First-principles data

Formula  Symmetry  Theory  Remark  Formation energy per atom [eV/atom]
Al11InP2Sb10  Amm2, No. 38  BEEF-vdW  doubtful: it includes the strain energy of another functional's geometry  -0.19
MgZn3Se2Te2  Cm  r²SCAN-L  doubtful: it includes the strain energy of another functional's geometry  -0.74
CoNi2Zn  I4/mmm, No. 139  SOGGA  doubtful: it includes the strain energy of another functional's geometry  -0.05
ordered Hf0.5Ti0.25Zr0.25O2  I-4, No. 82  MACE-MPA-0 (machine-learned potential)  -  -3.51
RuBiAs  P2_1/c, No. 14  r²SCAN+SOC  doubtful: it includes the strain energy of another functional's geometry  -0.13
AgIn8  I4/mmm  PET-MAD-S 1.6 (machine-learned potential)  -  0.01
AgIn3P2Te2  P-4m2, No. 115  HSE06  -  -0.35
RbAgO2  Cmcm, No. 63  WC  doubtful: it includes the strain energy of another functional's geometry  -0.70
ordered InP0.5As0.5  Pca2_1, No. 29  PET-OMat-S (machine-learned potential)  -  -0.11
Sn2SeSO10  C2  HSE06  -  -1.24
2H-strontium nickelate  -  PBEsol  -  -1.76
Ru2CuAl3  Cmmm, No. 65  LDA  doubtful: it includes the strain energy of another functional's geometry  -0.59
BaSrAgBi  F-43m  LDA  doubtful: it includes the strain energy of another functional's geometry  -0.62
Rh2ZnGe  P4/mmm  LDA  doubtful: it includes the strain energy of another functional's geometry  -0.48
Y5Sc4In4  I4/m, No. 87  r2SCAN  -  -0.45
LaRhCoAs2  P4/nmm, No. 129  SevenNet-0 (machine-learned potential)  -  -0.91